ZrTaNi4 in F-43m, No. 216 | EAM (force field) | Poisson's ratio (Voigt–Reuss–Hill average) 0.311 | isotropic aggregate VP 4.792 km s⁻¹ | transverse elastic wave velocity in the polycrystal 2.507 km s⁻¹ | θD from the mean sound velocity 355.0 K
full-Heusler MnCo2Sn | AM05 | near-Fermi-level density of states (DOS, window half-width ≈ 0.4 eV) 0.514 states/eV per atom | spin polarisation near the Fermi level 33.76 % | maximum site-projected spin moment 3.153 μB [experiment: ordered moment 3.6 μB (L2_1, for Mn)]
FeCo7 in P-6m2, No. 187 | EAM (force field) | c44 59.21 GPa | Poisson's ratio (Voigt–Reuss–Hill average) 0.350 | isotropic aggregate VP 5.458 km s⁻¹ | transverse elastic wave velocity in the polycrystal 2.622 km s⁻¹ | θD from the mean sound velocity 392.7 K
Sb4Te3 in R-3m, No. 166, (11-20) face, 8.6 Å thin film | HSE06 (remark: doubtful: it includes the strain energy of another functional's geometry) | γ_surf 0.34 J/m²
CaHfNi2 in P4/mmm, No. 123 | OFR2 (remark: doubtful: it includes the strain energy of another functional's geometry) | formation energy -0.29 eV/atom
FeCoPt2 in I4/mmm, No. 139, (100) face, 7.5 Å thin film | BEEF-vdW | workfunction 5.14 eV
Y2Pt3CuGe4 in C222 | LDA | near-Fermi-level density of states (DOS, window half-width ≈ 0.4 eV) 0.430 states/eV per atom
RuIrO4 in I4_1md, No. 109 | PBEsol (remark: without LO-TO splitting) | highest phonon wavenumber at q = 0 (without LO–TO splitting) 740 1/cm
Mg3CdZn3O7 in Cm, neutral Mg vacancy (site 1 of 3), 28-atom cell, from the pure elements | PBEsol (remark: doubtful) | defect formation enthalpy ΔHf 8.16 eV
Fe4CoSi, (101)-cut slab, about 11 Å thick, orientation given in the ordered crystal's axes, with nickel in place of the outermost iron | PBEsol | mean distance to the closest neighbouring atom 2.360 Å | thickness t measured between outermost atomic centres 9.500 Å | nearest-neighbour separation between a substitutional atom and the host film 2.282 Å
La2FeSnO6 in R-3, No. 148, point defect Fe_{La}^×, cell size N_atoms = 40 | r2SCAN (remark: not the ground state) | average outward relaxation of the first-neighbor shell around the defect -0.364 Å | maximum displacement of a host atom from its unrelaxed position 0.385 Å
VPd2Au in R3m, No. 160 | PBEsol | θD from the mean sound velocity 277.9 K